Calculated properties

According to r²SCAN+rVV10, a surface Ti atom (bonded to 5 N, and to Pt of the adsorbate; 0.2 Å above the adsorbate-free surface's top heavy atom) beside intact adsorbed Pt(MeCp)Me3 on clean TiN(100) (coverage 0.86 per nm²) (remark: partly dissociated, with a bond stretched by over 18%) has a minimum Ti–N bond length of 2.12 Å, a longest Ti-N bond distance of 2.29 Å and a Ti(surface)-Pt(adsorbate) bond distance of 2.40 Å.